Computed values

formula	case	theory	remark	minimum bond length from adsorbed-species chlorine to surface silicon [angstrom]
atomic Cl adsorbed on Si-terminated CoSi2(111) precovered with 3.4 acac per nm²	1.49 nm² cell, acac: acetylacetonate	rev-vdW-DF2	the surface itself rearranges; the layer has a lower arrangement that the search missed	2.20